The reaction O-H* + HfCl4 → O-HfCl3* + HCl at a full inhibitor layer of 1,2,4-triazole (bound by triazole + OH* → C2H2N3* + H2O; 4.2 per nm²), less one molecule per cell, on amorphous HfO2 with 6.7 OH/nm² (1.19 nm² supercell, gas pressure 10 Pa) was studied in transition-state theory on HSE06-D3(BJ)//r2SCAN+rVV10 (remark: not checked against measurements; an unconfirmed saddle; one patch of a glass that a learned potential made; other bonds change too; with estimated vibrations), where its base-10 logarithm of the per-site net rate in s⁻¹ at 150 °C, assuming no competing reactions equals -1.7, its base-10 logarithm of the per-site net rate in s⁻¹ at 250 °C, assuming no competing reactions equals 1.1 and its base-10 logarithm of the per-site net rate in s⁻¹ at 350 °C, assuming no competing reactions equals 1.7.
The reaction O-H* + SiH2I2 → O-SiH2I* + HI at a full inhibitor layer of (dimethylamino)trimethylsilane (bound by SiMe3(NMe2) + H* → SiC3H9* + C2H7N; 2.8 per nm²) on amorphous SiO2 with 4.1 OH/nm² (1.45 nm² supercell, gas pressure 10 Pa) was studied in transition-state theory on r2SCAN+rVV10 (remark: not checked against measurements; one patch of a glass that a learned potential made; the slab has a lower form; with estimated vibrations), where its base-10 logarithm of the per-site net rate in s⁻¹ at 250 °C, assuming no competing reactions equals -12.6, its base-10 logarithm of the per-site net rate in s⁻¹ at 400 °C, assuming no competing reactions equals -10.0 and its base-10 logarithm of the per-site net rate in s⁻¹ at 550 °C, assuming no competing reactions equals -8.3.
The reaction [C7H6O]* + Ru(tmm)(CO)3 → [C7H6O]Ru(tmm)(CO)2* + CO (Ru(tmm)(CO)3 = tricarbonyl(trimethylenemethane)ruthenium) at a full inhibitor layer of benzaldehyde (bound by benzaldehyde → benzaldehyde*; 2.2 per nm²) on bare TiN(100) (1.78 nm² cell, gas at 10 Pa) was studied in transition-state theory on r2SCAN+rVV10 (remark: not checked against measurements; a higher saddle may lie on the way; an unconfirmed saddle; its electronic state is in doubt; other bonds change too; with estimated vibrations), where its base-10 logarithm of the per-site net rate in s⁻¹ at 150 °C, assuming no competing reactions equals -16.6, its base-10 logarithm of the per-site net rate in s⁻¹ at 250 °C, assuming no competing reactions equals -14.0 and its base-10 logarithm of the per-site net rate in s⁻¹ at 350 °C, assuming no competing reactions equals -12.1.
The reaction Hf(NMe2)4 → C8H23HfN4* + H* (by C-H scission; Hf(NMe2)4 = tetrakis(dimethylamido)hafnium) at a full inhibitor layer of (dimethylamino)dimethyl(3,3,3-trifluoropropyl)silane (bound by SiMe2(C2H4CF3)(NMe2) → SiC6H13NF3* + CH3*; 1.3 per nm²), less one molecule per cell, on pristine W(110) (1.48 nm² supercell, gas pressure 10 Pa) was studied in transition-state theory on r2SCAN+rVV10 (remark: not checked against measurements; with estimated vibrations), where its base-10 logarithm of the per-site net rate in s⁻¹ at 150 °C, assuming no competing reactions equals 4.1, its base-10 logarithm of the per-site net rate in s⁻¹ at 250 °C, assuming no competing reactions equals 4.1 and its base-10 logarithm of the per-site net rate in s⁻¹ at 350 °C, assuming no competing reactions equals 4.0.